substitutional La on the Ta site in amorphous TaB$_{2}$, mean value over the sites sampled by DFT (r2SCAN) (remark: not checked against measurements; a learned potential made the glass; other atoms move most in some hops; only 2 sites gave a value; sites were chosen for an easy hop of the host's atom) → migration barrier into a neighboring Ta vacancy 0.98 eV
initially bare Au(100), after adsorbing 0.7 S per nm², removal of one surface atom as Au(g), 1.34 nm² cell by rev-vdW-DF2//r²SCAN+rVV10 (remark: not checked against measurements; an upper bound) → removal energy at the easiest site found, with any ligands taken from the surface 3.61 eV